DFT results

Co2Pt3Cu3 (R3m) was studied in PBEsol, where its D(E) averaged from about 0.4 eV below to about 0.4 eV above E_F equals 0.946 states/eV per atom, its spin polarisation near the Fermi level equals -38.56 % and its highest spin magnetic moment among all atomic sites equals 1.813 μB.
Within HSEsol, Hf substituting for Nb (14-fold site) in Nb3N (Pnma) (1 in 24) is found to have a D(E) averaged from about 0.4 eV below to about 0.4 eV above E_F of 0.365 states/eV per atom.
YHf5N6 (C2/m) was studied in BEEF-vdW, where its D(E) averaged from about 0.4 eV below to about 0.4 eV above E_F equals 0.279 states/eV per atom.
Within r²SCAN, the neutral point defect V_Zr (next to 3 C and 3 N) in Zr8C4N3O (R-3m) (supercell of 32 atoms) is found to have a D(E) averaged from about 0.4 eV below to about 0.4 eV above E_F of 0.224 states/eV per atom.
Within r2SCAN+SOC, the neutral point defect V_Zn in Mg3Y3Zn2Al (P31m) (supercell of 27 atoms) is found to have a D(E) averaged from about 0.4 eV below to about 0.4 eV above E_F of 0.655 states/eV per atom.
Within PBEsol, the neutral point defect V_Sc (next to 4 Cu and 8 Sc) in Sc5Cu2 (C2/c) (supercell of 28 atoms) is found to have a D(E) averaged from about 0.4 eV below to about 0.4 eV above E_F of 1.153 states/eV per atom.
Within PBEsol, the neutral point defect V_Pd in Hf2Pd (Fd-3m) (supercell of 24 atoms) is found to have a D(E) averaged from about 0.4 eV below to about 0.4 eV above E_F of 1.164 states/eV per atom.
Within TM, the point defect In_Al in Hf3Rh2Al3 (P-62m) (1 of 9 replaced) is found to have a D(E) averaged from about 0.4 eV below to about 0.4 eV above E_F of 0.494 states/eV per atom.
A neutral Zr vacancy in ZrTi3C3N (R3m) (32-atom cell) was studied in r²SCAN, where its D(E) averaged from about 0.4 eV below to about 0.4 eV above E_F equals 0.192 states/eV per atom.
Within r²SCAN, the point defect S_N in ordered Hf2In0.5Ga0.5N (P-6m2) (1 of 8 replaced) is found to have a D(E) averaged from about 0.4 eV below to about 0.4 eV above E_F of 0.326 states/eV per atom.
Within r²SCAN, TaVSi (P4/nmm) is found to have a D(E) averaged from about 0.4 eV below to about 0.4 eV above E_F of 0.517 states/eV per atom.
Within r²SCAN, Ge5S6 (C2/m) is found to have a D(E) averaged from about 0.4 eV below to about 0.4 eV above E_F of 0.310 states/eV per atom.
Within PBEsol, Mn2NiAs (F-43m) is found to have a D(E) averaged from about 0.4 eV below to about 0.4 eV above E_F of 0.941 states/eV per atom, a spin polarisation near the Fermi level of -1.37 % and a highest spin magnetic moment among all atomic sites of 2.896 μB.
Fe2RuB3 (R32) was studied in HSE06, where its D(E) averaged from about 0.4 eV below to about 0.4 eV above E_F equals 0.266 states/eV per atom, its arithmetic mean of the Voigt and Reuss shear moduli equals 203.4 GPa, its Young's modulus (Voigt–Reuss–Hill average) equals 506.1 GPa, its highest zone-center phonon frequency of the computed cell equals 673.2 cm-1, its ΔE_mix vs. P-6m2 RuB and P-6m2 FeB equals 47.94 meV/atom and its Poisson's ratio (Hill) equals 0.244.
Within LDA, Hf2ZrCrN4 (Pmmm) is found to have a D(E) averaged from about 0.4 eV below to about 0.4 eV above E_F of 0.405 states/eV per atom, a spin polarisation near the Fermi level of 7.22 % and a highest spin magnetic moment among all atomic sites of 2.219 μB.
MgScRhZn (F-43m) was studied in OFR2, where its D(E) averaged from about 0.4 eV below to about 0.4 eV above E_F equals 0.601 states/eV per atom.
Within HSE06, Hf substituting for Nb in Nb8Fe2PdSb4 (C2) (1 in 16) is found to have a D(E) averaged from about 0.4 eV below to about 0.4 eV above E_F of 0.422 states/eV per atom.
Au2In (Cmc2_1) was studied in HISS, where its D(E) averaged from about 0.4 eV below to about 0.4 eV above E_F equals 0.227 states/eV per atom.
Within r²SCAN, the point defect Al_Ga in Pt2NiGa (P4/mmm) (1 of 8 replaced) is found to have a D(E) averaged from about 0.4 eV below to about 0.4 eV above E_F of 0.527 states/eV per atom, a spin polarisation near the Fermi level of -46.55 % and a highest spin magnetic moment among all atomic sites of 0.714 μB.
Ti2TaB6 (P-31m) was studied in optB88-vdW, where its D(E) averaged from about 0.4 eV below to about 0.4 eV above E_F equals 0.228 states/eV per atom.
ZrPtGa (P-62m) was studied in optB88-vdW, where its D(E) averaged from about 0.4 eV below to about 0.4 eV above E_F equals 0.376 states/eV per atom.
Within HSE06, the neutral point defect V_Ga (site 3 of 6) in Ga6NAs4Sb (Cm) (supercell of 36 atoms) is found to have a D(E) averaged from about 0.4 eV below to about 0.4 eV above E_F of 0.092 states/eV per atom.
Yb2SnGe2 (P4/mbm) was studied in HISS, where its D(E) averaged from about 0.4 eV below to about 0.4 eV above E_F equals 0.314 states/eV per atom.
Within PBEsol, NbMoB2 (Amm2) is found to have a D(E) averaged from about 0.4 eV below to about 0.4 eV above E_F of 0.374 states/eV per atom.